First-principles data

1. zirconium mononitride (space group Fm$\bar{3}$m, No. 225), isotropic in-plane tensile strain, (100) orientation, out-of-plane lattice spacing optimized: r2SCAN strain normal to the plane (at 0.8% biaxial strain) -0.4 %, strain normal to the plane (at 2% biaxial strain) -0.9 %, strain normal to the plane (at 4% biaxial strain) -1.6 %, strain normal to the plane (at 6% biaxial strain) -2.3 %, strain normal to the plane (at 8% biaxial strain) -3.0 %
2. niobium disilicide (space group P6$_{2}$22, No. 180), C40 structure, (0001)[01$\bar{1}$0] shear, all other stress components relaxed: r2SCAN strain normal to the plane (at 24.5% shear strain) 1.8 %
3. ruthenium metal (space group Fm$\bar{3}$m, No. 225), under (110)[1$\bar{1}$0] shear, all other stress components relaxed: r2SCAN (remark: past the first instability in r2SCAN) strain normal to the plane (at 29.8% shear strain) -0.6 %, strain normal to the plane (at 31.5% shear strain) -1.8 %
4. tin(IV) sulfide (space group P$\bar{3}$m1, No. 164), 1T, shear along [2$\bar{1}$$\bar{1}$0] on (0001), with the other stress components fully relaxed: r2SCAN+rVV10 (remark: the indices depend on the axes' setting, which may be turned 180° about c from the usual one) strain normal to the plane (at 8.8% shear strain) 1.4 %, strain normal to the plane (at 10.5% shear strain) 1.8 %
5. indium (space group I4/mmm, No. 139), bct, (011)[1$\bar{1}$1] shear, other stress components relaxed: r2SCAN (remark: in r2SCAN the structure is unstable, or nearly so, even before it's strained) strain normal to the plane (at 1.4% shear strain) 0.2 %, strain normal to the plane (at 3.5% shear strain) 0.9 %, strain normal to the plane (at 5.2% shear strain) 1.5 %, strain normal to the plane (at 6.1% shear strain) 1.9 %, strain normal to the plane (at 7% shear strain) 2.1 %, strain normal to the plane (at 7.4% shear strain) 2.4 %
6. indium(III) phosphide (space group F$\bar{4}$3m, No. 216), ordered substitutional alloy with Sn occupying 1/8 of the In sites, electrically neutral F$\bar{4}$3m cell of In$_{7}$SnP$_{8}$, shear loading along [11$\bar{2}$] on (111), fully relaxed apart from the imposed shear: r2SCAN strain normal to the plane (at 42% shear strain) -2.3 %, strain normal to the plane (at 45.5% shear strain) -2.9 %, strain normal to the plane (at 47.2% shear strain) -3.2 %, strain normal to the plane (at 49% shear strain) -3.6 %
7. molybdenum phosphide (space group P$\bar{6}$m2, No. 187), WC structure, sheared on the (0001) plane in the [2$\bar{1}$$\bar{1}$0] direction, all other stresses zero: r2SCAN strain normal to the plane (at 1.4% shear strain) 0.0 %, strain normal to the plane (at 3.5% shear strain) 0.1 %, strain normal to the plane (at 7% shear strain) 0.3 %, strain normal to the plane (at 10.5% shear strain) 0.6 %, strain normal to the plane (at 14% shear strain) 1.1 %, strain normal to the plane (at 17.5% shear strain) 1.6 %
8. CdTe (space group F-43m), in shear on (111) along [-1-12], other stresses relaxed: r2SCAN strain normal to the plane (at 21% shear strain) 0.8 %, strain normal to the plane (at 24.5% shear strain) 1.2 %
9. CoAl (space group Pm-3m), in shear on (001) along [100], other stresses relaxed: r2SCAN (remark: run without spin, though a magnetic state lies lower at the highest stress) strain normal to the plane (at 1.4% shear strain) 0.0 %, strain normal to the plane (at 3.5% shear strain) 0.1 %, strain normal to the plane (at 7% shear strain) 0.3 %, strain normal to the plane (at 10.5% shear strain) 0.7 %, strain normal to the plane (at 14% shear strain) 1.3 %, strain normal to the plane (at 17.5% shear strain) 2.2 %
10. ruthenium(IV) oxide (space group P4$_{2}$/mnm, No. 136), rutile-type, [001] shear of (010) planes, otherwise stress-free: r2SCAN (remark: run without spin, though a magnetic state lies lower at the highest stress; past the peak, where the crystal may have given way; past the first instability in r2SCAN) strain normal to the plane (at 27.6% shear strain) 5.7 %
11. indium(III) arsenide (space group F$\bar{4}$3m, No. 216), under (110)[1$\bar{1}$0] shear, all other stress components relaxed: r2SCAN strain normal to the plane (at 42% shear strain) -9.3 %, strain normal to the plane (at 45.5% shear strain) -10.7 %, strain normal to the plane (at 49% shear strain) -12.0 %, strain normal to the plane (at 52.5% shear strain) -13.4 %
12. cerium dioxide (space group Fm$\bar{3}$m, No. 225), fluorite structure, (001)[100] shear, other stress components relaxed: r2SCAN (remark: past the first instability in r2SCAN) strain normal to the plane (at 28% shear strain) 3.2 %, strain normal to the plane (at 31.5% shear strain) 4.2 %, strain normal to the plane (at 35% shear strain) 5.2 %, strain normal to the plane (at 38.5% shear strain) 6.4 %, strain normal to the plane (at 42% shear strain) 7.7 %, strain normal to the plane (at 45.5% shear strain) 9.0 %